Simulation summary

| formula | system | functional | remark | log k (base 10, k in s⁻¹) for the surface reaction from the adsorbed state at 250 °C |
|---|---|---|---|---|
| a-SiO2 with a surface OH coverage of 4.1 per nm² | reaction O-H* + HfCp2Cl2 → O-Hf(C5H5)Cl2* + CpH (HfCp2Cl2 = dichlorobis(cyclopentadienyl)hafnium) at a full inhibitor layer of bis(dimethylamino)dimethylsilane (bound by SiMe2(NMe2)2 + H* → SiC4H12N* + C2H7N; 2.1 per nm²), less one molecule per cell,, A = 1.45 nm², P = 10 Pa | transition-state theory on rev-vdW-DF2//r²SCAN+rVV10 | not checked against measurements; one patch of a glass that a learned potential made; the reference layer relaxed to a lower form; the slab has a lower form; with estimated vibrations | -1.7 |